DFT results

With transition-state theory on HSE06-D3(BJ)//r2SCAN+rVV10, we obtain for the etch step (*Si)Si(OH)3 + H2O(g) → *SiH + Si(OH)4(g) (H2O breaking the last Si-Si back bond; once the site has reacted with 2 H2O) on H-covered Si(111) with one adatom bound to each topmost Si (1.15 nm² surface cell) (remark: r2SCAN+rVV10 missed its lab check on barriers) a log10 of the reaction rate per free site in s⁻¹ from the gas phase at 1 Torr and 25 °C of -15.3, a log10 of the reaction rate per free site in s⁻¹ from the gas phase at 1 Torr and 250 °C of -8.2, a log10 of the reaction rate per free site in s⁻¹ from the gas phase at 1 Torr and 600 °C of -4.4, a log10 of the forward rate constant (s⁻¹) at 25 °C, starting from the adsorbed reactant of -11.9, a log10 of the forward rate constant (s⁻¹) at 250 °C, starting from the adsorbed reactant of -1.9 and a log10 of the forward rate constant (s⁻¹) at 600 °C, starting from the adsorbed reactant of 3.3.
With transition-state theory on r2SCAN+rVV10, we obtain for the reaction O-H* + GeMe4 → O-GeMe3* + CH4 (first ligand exchange) on α-cristobalite SiO2(101) surface with 4.9 single silanol groups/nm² (1.63 nm² supercell) (remark: this method missed its lab check on barriers) a log10 of the reaction rate per free site (s⁻¹) from the gas phase at 1 Torr and 100 °C of -14.7, a log10 of the reaction rate per free site (s⁻¹) from the gas phase at 1 Torr and 200 °C of -11.3, a log10 of the reaction rate per free site (s⁻¹) from the gas phase at 1 Torr and 300 °C of -9.1, a log10 of the reaction rate per free site (s⁻¹) from the gas phase at 1 Torr and 400 °C of -7.6, a log_10 k(100 °C) for barrier crossing by the adsorbed reactant (k in s⁻¹) of -9.3 and a log_10 k(200 °C) for barrier crossing by the adsorbed reactant (k in s⁻¹) of -4.9.
Calculations on the etch step (*N)2(*NH)Si(OH) + HCl(g) → (*N)2(*NH)SiCl + H2O(g) (HCl replacing OH) on OH/NH-terminated β-Si3N4(0001) (6.0 OH/nm², 6.0 NH/nm²) (1.50 nm² surface cell) with transition-state theory on r2SCAN+rVV10 (remark: this method missed its lab check on barriers; a lower path may exist; the surface is metastable, as it has a lower form) yield a log10 of the reaction rate per free site in s⁻¹ from the gas phase at 1 Torr and 25 °C of -25.0, a log10 of the reaction rate per free site in s⁻¹ from the gas phase at 1 Torr and 250 °C of -13.2, a log10 of the reaction rate per free site in s⁻¹ from the gas phase at 1 Torr and 600 °C of -6.9, a log10 of the forward rate constant (s⁻¹) at 25 °C, starting from the adsorbed reactant of -20.7, a log10 of the forward rate constant (s⁻¹) at 250 °C, starting from the adsorbed reactant of -6.5 and a log10 of the forward rate constant (s⁻¹) at 600 °C, starting from the adsorbed reactant of 1.0.
Calculations on the etch step Cl2(g) → Cl (on a further Ge) + Cl (on a further Si), with the surface's Ge-Si parted (the first reaction of Cl2 near the Ge-Si dimer bond of (*Si)2(*SiH)GeH) on Si0.5Ge0.5(100)(2×1) with one H per dimer atom (1.22 nm² cell, Ge site starting with one 1.54 Å bond to H and 2.40, 2.41 and 2.44 Å bonds to Si) with transition-state theory on RPBE//r2SCAN+rVV10 (remark: r2SCAN+rVV10 missed its lab check on barriers; another bond may react more easily; one random arrangement of the alloy) yield a log10 of the reaction rate per free site (s⁻¹) from the gas at 1 Torr and 25 °C of -6.0, a log10 of the reaction rate per free site (s⁻¹) from the gas at 1 Torr and 250 °C of -2.4 and a log10 of the reaction rate per free site (s⁻¹) from the gas at 1 Torr and 600 °C of -0.3.
Calculations on the etch step (*Ge)(*GeH)2GeF + HF(g) → (*Ge)(*GeH)GeF2 + *GeH2 (HF breaking the Ge-Ge chain bond) on H-covered Ge(110) with one adatom bound to each topmost Ge (1.36 nm² surface cell) with transition-state theory on rev-vdW-DF2//r2SCAN+rVV10 (remark: r2SCAN+rVV10 missed its lab check on barriers) yield a log10 of the reaction rate per free site in s⁻¹ from the gas phase at 1 Torr and 25 °C of -20.9, a log10 of the reaction rate per free site in s⁻¹ from the gas phase at 1 Torr and 250 °C of -10.6, a log10 of the reaction rate per free site in s⁻¹ from the gas phase at 1 Torr and 600 °C of -5.0, a log10 of the forward rate constant (s⁻¹) at 25 °C, starting from the adsorbed reactant of -18.1, a log10 of the forward rate constant (s⁻¹) at 250 °C, starting from the adsorbed reactant of -5.2 and a log10 of the forward rate constant (s⁻¹) at 600 °C, starting from the adsorbed reactant of 1.8.